Computed values

* Pd3AuSb8 (space group R-3): r2SCAN unscreened Drude plasma energy 3.23 eV, lowest principal unscreened plasma frequency 3.17 eV, ħω of the lowest plasmon 15.84 eV, solar energy absorption of an opaque layer 38 %, visible transmittance T_vis at a film thickness of 10 nm 12 %, spectral width of the indefinite-permittivity range 0.00 eV